Simulation summary

We ran PBE on B substituting for Ge in BaHgGeSe4 in Ama2 (1 in 4) and found that its substitutional energy is 1.5 eV.
We ran MACE-MPA-0+D3(BJ) (machine-learned potential) on the (0001) face of hexagonal Na3Sb (14.2 Å film) and found that its E_surf is 0.4 J m⁻².
We ran PBEsol on a two-dimensional (2D) nanosheet of TaIrTe4 (remark: doubtful) and found that its work function φ is 4.4 eV.
When a neutral Si-on-Ge antisite defect in ordered WGe0.5Si1.5 in P2/m (24-atom cell) is calculated with PBEsol, the N(E) within ~0.4 eV of E_F is 0.155 states/eV per atom.
We ran PBE on a sheet of Janus PtSSe in P3m1 (1 layer) (remark: doubtful) and found that its electron affinity χ is 4.8 eV.
When the (100) face of Mg2SnSiN4 in I-4 (11.8 Å film) is calculated with PBE+D3 (remark: doubtful: it includes the strain energy of another functional's geometry), the E_surf is 3.1 J m⁻².
When the (100) face of Bi2Se3 in Pnma (5.8 Å film) is calculated with PBEsol+D3, the electron affinity χ is 4.5 eV.
When ordered LiBr0.25Cl0.75 in Pm-3m is calculated with r²SCAN, the bulk elastic modulus is 34 GPa.